revTPSS gives rhombohedral Sr2BN2Cl (space group R-3m, rhombohedral) a calculated band gap of 2.5 eV.